Y₂IrRh (Fm3̄m, No. 225), substitutional Pt on the Ir site, 1 out of 8; optPBE-vdW; density of states within about 0.4 eV of the Fermi level 0.419 states/eV per atom
La₂IrAu₃Ga₄ (P4̄m2, No. 115), neutral Au vacancy defect (5-fold site), 30-atom host supercell; HSE06; density of states within about 0.4 eV of the Fermi level 0.487 states/eV per atom
Pb₅S₄Te(001) slab (Immm, No. 71), film 10.6 angstroms in thickness; PBEsol; work function 4.45 eV
La₃Cu₂Sn₂(100) slab (Immm, No. 71), film 10.9 angstroms in thickness; r2SCAN; magnetic moment 0.16 μB/atom
Fe₂PtPdNi₂ (P4/mmm, No. 123); EAM (force field) (remark: doubtful: it relaxed to a cell whose proportions differ from the given one's by over 8%); volume 12.2 Å³/atom
CaHgO2 (P63/mmc), (11-20) surface, 7.1 Å film; HSE06; surface energy 0.55 J/m2
Ir₅Co (P6̄2m, No. 189); PBEsol (remark: not the ground state); volume 13.6 Å³/atom
InGa3Al2N6 (P31m), (10-10) surface, 14.5 Å film; PBEsol; electron affinity 4.13 eV
ceria (CeO₂) (Fm3̄m, No. 225), (111) slab, film 12.5 angstroms in thickness; HSEsol; electron affinity 3.76 eV [experimental value: CeO2 (Fm-3m): electron affinity 4 eV (from conduction band minimum versus vacuum)]
trititanium aluminide (Pm3̄n, No. 223), substitutional Cd on the Al site, 1 out of 8; PBEsol; substitution energy 0.73 eV
Sr₂SbBr(112̄0) slab (R3̄m, No. 166), film 11.9 angstroms in thickness; HSE06; mean distance to the nearest neighbour 3.186 Å; distance between the film's outermost nuclei 10.02 Å; shortest distance between two atoms 3.139 Å
Mo₅Cr₄ (I4/mmm, No. 139); SevenNet-l3i5 (machine-learned potential); formation energy 0.03 eV/atom
MgHf3Pt2 (Pmc21); MS1; calculated band gap 0.00 eV
HfIrCoZn (F4̄3m, No. 216); PET-OMat-S (machine-learned potential); volume 14.8 Å³/atom
ZrS₂IBr (P1̄, No. 2), atomically thin sheet, 1-layer slab; HSE06+D3; calculated band gap 2.46 eV
RuInI6 (C2), sheet, 1 layer; BEEF-vdW; magnetic moment 0.12 μB/atom
Tl₅BiTe₄(010) slab (C2/m, No. 12), film 9.0 angstroms in thickness; r2SCAN; electron affinity 3.52 eV
Ra2TeF2 (I4/mmm), (101) surface, 8.5 Å film; LAK; calculated band gap 1.83 eV
Cu4CaCdSi2Te8 (Amm2); vdW-DF (remark: doubtful: it includes the strain energy of another functional's geometry); energy of mixing from Cu2CaSiTe4 and Cu2CdSiTe4 in the I-42m structure 4.253 meV/atom
Cu₂HgSiSeTe₃(010) slab (Cm, No. 8), film 12.8 angstroms in thickness; PBEsol (remark: doubtful: the cells may differ in a second way, such as a distortion that only some of them made, so their differences needn't come from the stated change); surface energy 0.47 J/m2
Y₅Pd₄In(101) slab (P4/mmm, No. 123), film 10.3 angstroms in thickness; HSE06 (remark: doubtful: it includes the strain energy of another functional's geometry); surface energy 1.39 J/m2
Ti₂Ta₂Ru₃Cu(112̄0) slab (R3m, No. 160), film 4.4 angstroms in thickness; r2SCAN+D3(BJ)-ATM; work function 4.33 eV
Zr6CN (P-31c), B substituting for N, 1 in 4; r2SCAN+rVV10; density of states within about 0.4 eV of the Fermi level 0.869 states/eV per atom
HfZrZn₄ (F4̄3m, No. 216), substitutional Ti on the Hf site, 1 out of 4; LDA; density of states within about 0.4 eV of the Fermi level 0.851 states/eV per atom; spin polarisation near the Fermi level -1.79 %; net spin moment of the cell 4.282 μB; largest spin moment on one atom 1.285 μB